DFT-r2SCAN predicts that a neutral H interstitial in NbO in Pm-3m (24-atom cell) has an average DOS within approximately ±0.4 eV of the Fermi level of 0.343 states/eV per atom.
PET-OMat-S+D3(BJ) (machine-learned potential) predicts that In₄AlGaP₃As₃ in #8 has a longitudinal sound speed in the polycrystalline material of 4.654 km/s, a transverse wave speed cT in a polycrystalline solid of 2.538 km/s and an elastic Debye temperature θD of 287.9 K.
PBE+D3(BJ) predicts that Fe₂AsI in #99 has a volume of 19.5 Å³ per atom.
DFT-r2SCAN predicts that a (100)-oriented Ru₂GeSi surface in #4 (d_slab = 4.8 Å) has a work function of 4.49 eV.
DFT-PBEsol gives BaSr₂Zr₂SnO₉ in #65 (remark: doubtful: the cell and its end members may not have kept one structure) an alloy formation enthalpy from the Cmmm parent compounds Ba₃Zr₂SnO₉ and Sr₃Zr₂SnO₉ of 0.273 meV/atom.
DFT (LDA) predicts that a (010)-oriented HfSiO₄ surface in #65 (d_slab = 6.5 Å) has a calculated band gap of 2.01 eV. Experimentally, bulk HfSiO4 (amorphous) has a band gap of 6.0 eV.
DFT-PBEsol predicts that Al5In3P4As2Sb2 in Cm has an E_f of -0.27 eV/atom.
DFT-PBE predicts that a (110)-oriented HfZrZn₂ surface in #99 (d_slab = 6.5 Å) has a γ_surf of 1.51 J/m².
DFT-r2SCAN predicts that Hf₂SnGeO₈ in #71 has a length of lattice vector a of 6.245 Å, a unit-cell edge length b of 6.646 Å and a length of lattice vector c of 6.697 Å.
rSCAN gives a (110)-oriented WMoSi₄ surface in #67 (d_slab = 5.9 Å) a work function of 4.96 eV.
SevenNet-l3i5 (machine-learned potential) gives a neutral tellurium antisite on the selenium site (next to 1 Al and 2 In) in a sheet of In₂Al₂Se₃Te₃ (20-atom host supercell, chemical potentials taken from the elemental phases) a formation energy E_f of 0.64 eV.
DFT-PBEsol predicts that a (101̄0)-oriented Hf₂TiC₃ surface in #164 (d_slab = 11.1 Å) has a γ_surf of 4.16 J/m².
DFT-PBE gives a (11-20) film of GaAlN2 (about 8 Å thick, with Sc for the outermost Ga) an electron affinity χ of 2.05 eV.
MACE-MPA-0 (machine-learned potential) gives an yttrium substitutional on hafnium in HfZrO₄ in #115 (site fraction 1/4) a substitution energy E_sub of 1.81 eV.
DFT-PBEsol gives a (110)-oriented Ni₂ZnGa surface in #123 (d_slab = 10.1 Å) a γ_surf of 1.52 J/m².
optB88-vdW gives wurtzite CdTe an E_f of -0.42 eV/atom. In experiments on CdTe (F-43m), the formation enthalpy is -92 kJ/mol, or -0.477 eV/atom (298 K).